First-principles data

## orthorhombic bismuth magnesium vanadium oxide (BiMg₂VO₆) (#62)
r2SCAN results
effective hole mass along the crystallographic c axis: 2.6 m₀
mh* (∥ b): 3.8 m₀
hole effective mass along the a axis: 16 m₀

## tetragonal Cu-Ga-Al compound CuGaAl₂ (#123)
r2SCAN results
calculated band-gap energy: 0.0 eV

## orthorhombic CaN₂OW (#26)
r2SCAN results
minimum tungsten–nitrogen bond distance d_min: 1.79 Å
minimum tungsten–oxygen bond distance d_min: 1.91 Å
minimum calcium–nitrogen bond distance d_min: 2.40 Å

## PaP (Fm-3m)
r2SCAN results
calculated band gap with SOC: 0.00 eV

## triclinic Ag₂B₄O₇ (#2)
r2SCAN shifted to the HSE06 gap results
static index of refraction (electronic only): 1.75
electronic contribution to the dielectric constant: 3.05
refractive index at a wavelength of 589 nm: 1.77
long-wavelength birefringence: 0.025
birefringence at a wavelength of 589 nm: 0.026
V-number: 49

## rhombohedral cesium copper ruthenium oxide (CsCuRu₂O₈) (#148)
r2SCAN+U results
magnetization: 0.11 T
P(EF): 100 %

## triclinic C₁₃H₁₆N₂O₂S (#2)
r2SCAN+rVV10 results
elastic tensor component C45: -4.3 GPa
elastic tensor component C46: -3.0 GPa
elastic tensor component C56: 1.7 GPa

## 15R-SiC (R3m)
r2SCAN results
electron DOS effective mass: 0.82 m₀
300 K effective density of conduction-band states NC: 1.9e+19 cm^-3
ΔE to next CB: 0.47 eV
mh*: 1.2 m₀
effective hole mass for density of states calculations: 2.3 m₀
effective density of states at the valence band edge at 300 K: 8.8e+19 cm^-3
measured: SiC (α, P63mc): hole mass 1 m_e (weighted average)

## MgRh4Zn3 (R-3m)
r2SCAN results
resistivity × MFP, worst axis: 8.79 ×10⁻¹⁶ Ω m²

## K2AgAsI6 (R3)
r2SCAN+rVV10 results
per-atom electron population of the occupied K(3p) states: 6.0
band center ε_3p − E_VBM of occupied K states: -13.02 eV
per-atom electron population of the occupied Ag(4d) states: 9.9
band center ε_4d − E_VBM of occupied Ag states: -2.76 eV
per-atom electron population of the occupied As(4s) states: 2.0
band center ε_4s − E_VBM of occupied As states: -9.97 eV

## orthorhombic Co-Pt compound Co₂Pt (#62)
r2SCAN results
per-atom electron population of the occupied Co(3d) states: 7.7
occupied Co 3d band center relative to the Fermi level: -2.81 eV
per-atom electron population of the occupied Pt(5d) states: 9.1
occupied Pt 5d band center relative to the Fermi level: -3.97 eV

## monoclinic lutetium titanium oxide (Lu₂Ti₂O₇) (#4)
r2SCAN results
valence-band separation Ev1 − Ev2: 0.00 eV